orthorhombic La2ZnCdSi2 (space group Imm2), periodic 1/1 multilayer; WC; calculated band gap 0.00 eV
Mo2SiP (space group Pmc21), 1 + 1 superlattice; HSE06; formation energy -0.45 eV per atom
trigonal TiCrMo2C2N2 (space group P3m1), periodic 1/1 multilayer; HSE06; largest spin moment on one atom 0.640 μB
Ba2Co3Rh3Pb4 (space group P6/mmm), 2 + 2 superlattice; PBEsol; formation energy 0.05 eV per atom
TiWMoCo (space group Imm2); HSE06; formation energy -0.03 eV per atom
monoclinic Ti2AgAu (space group P2/m), periodic 4/4 multilayer; LDA; calculated band gap 0.00 eV
tetragonal NiAgIn4 (space group P4/mbm), periodic 2/2 multilayer; vdW-DF3-opt1; density of states within about 0.4 eV of the Fermi level 0.429 states/eV per atom
CaSn2S3 (space group P-3m1); PET-MAD-S 1.6 (machine-learned potential); elastic constant C44 45.02 GPa; highest zone-centre vibration of the computed cell 268.3 cm⁻¹; Poisson's ratio (Hill average) 0.272; longitudinal speed of sound in a polycrystal 4.894 km/s; transverse speed of sound in a polycrystal 2.739 km/s; elastic Debye temperature 312.6 K
cubic LaAu4In (space group F-43m); PET-OMat-S (machine-learned potential); shear modulus (Hill average) 14.64 GPa; Young's modulus (Hill average) 41.79 GPa; elastic constant C11 104.0 GPa; elastic constant C12 90.43 GPa; elastic constant C44 24.30 GPa; highest zone-centre vibration of the computed cell 179.4 cm⁻¹
Ta4MoWFe2 (space group P4/mmm), 1 + 1 superlattice; HSE12s; calculated band gap 0.00 eV
cubic LiNbRuPb (space group F-43m); HSE06; formation energy -0.25 eV per atom
trigonal Zn2CrWN4 (space group P3m1), periodic 1/1 multilayer; r2SCAN+rVV10; density of states within about 0.4 eV of the Fermi level 0.117 states/eV per atom
A15 V3Sn (space group Pm-3n); HSE06; formation energy -0.15 eV per atom; vs lab value: formation enthalpy -66.9 kJ/mol (cubic, 298 K)
tetragonal La2ScGaC (space group P4/mmm); PBEsol; formation energy -0.33 eV per atom
TaNbCo4 (space group Pmma), 2 + 2 superlattice; TM; density of states within about 0.4 eV of the Fermi level 1.451 states/eV per atom
Sc2C3N6 (space group C2/m); r2SCAN; hole mass (harmonic mean over directions) 1.216 m_e; median energy of the optical transitions 5.907 eV